Computed values

| Crystal | Space group | System | Method | Remark | Result |
|---|---|---|---|---|---|
| wurtzite ZnO | P63mc | Ag on Zn's site next to interstitial H, in its lowest form at each charge | HSE06 | not checked against measurements | shift of the defect formation energy on -1.5% hydrostatic volume change, q = +1, Fermi level pinned at the valence band maximum 180 meV; shift of the defect formation energy on +1.5% hydrostatic volume change, q = +1, Fermi level pinned at the valence band maximum -179 meV; E_form(ε_biax = -2%) − E_form(ε_biax = 0), (001) plane, q = +1, EF = EV 451 meV; E_form(ε_biax = +2%) − E_form(ε_biax = 0), (001) plane, q = +1, EF = EV -456 meV; strain-induced shift in formation energy for the lowest-energy defect orientation, uniaxial stress along [100], -1% strain, q = +1, EF = E_VBM 71 meV; strain-induced shift in formation energy for the lowest-energy defect orientation, uniaxial stress along [100], +1% strain, q = +1, EF = E_VBM -65 meV |
| monoclinic hafnia | No. 14 | complex formed by Hf-site Mg and Hf-site Y, most stable geometry for each charge state | HSE06 | the supercell may bias an open shell's anisotropy; not checked against measurements | hydrostatic strain-induced shift in formation energy for charge state q = 0 at ΔV/V = -1.5% 133 meV; hydrostatic strain-induced shift in formation energy for charge state q = 0 at ΔV/V = +1.5% -119 meV; E_form(ε_biax = -2%) − E_form(ε_biax = 0), (001) plane, q = 0 174 meV; E_form(ε_biax = +2%) − E_form(ε_biax = 0), (001) plane, q = 0 -264 meV; change in defect formation energy at -1% strain under uniaxial stress along [100], charge state 0 72 meV; change in defect formation energy at +1% strain under uniaxial stress along [100], charge state 0 -73 meV |
| rhombohedral LAO | - | complex formed by Al-site Mg and Al-site Si, most stable geometry for each charge state | HSE06 | rough, as the host's stress is far from linear; not checked against measurements | hydrostatic strain-induced shift in formation energy for charge state q = 0 at ΔV/V = -1.5% 42 meV; hydrostatic strain-induced shift in formation energy for charge state q = 0 at ΔV/V = +1.5% -45 meV; E_form(ε_biax = +2%) − E_form(ε_biax = 0), (001) plane, q = 0 -119 meV; change in defect formation energy at -1% strain under uniaxial stress along [100] for charge state 0, most favorable orientation 2 meV; change in defect formation energy at +1% strain under uniaxial stress along [100] for charge state 0, most favorable orientation -15 meV |
| HfZrO4 | Pc | Mg on Hf's site next to Y on Hf's site, an ordered alloy, in its lowest form at each charge | HSE06 | not checked against measurements | shift of the defect formation energy on -1.5% hydrostatic volume change, q = -1, Fermi level pinned at the valence band maximum 146 meV; shift of the defect formation energy on +1.5% hydrostatic volume change, q = -1, Fermi level pinned at the valence band maximum -150 meV; E_form(ε_biax = -2%) − E_form(ε_biax = 0), (001) plane, q = -1, EF = EV 52 meV; E_form(ε_biax = +2%) − E_form(ε_biax = 0), (001) plane, q = -1, EF = EV -114 meV; change in defect formation energy at -1% strain under uniaxial stress along [100], charge state -1, Fermi level at the VBM -72 meV; change in defect formation energy at +1% strain under uniaxial stress along [100], charge state -1, Fermi level at the VBM 65 meV |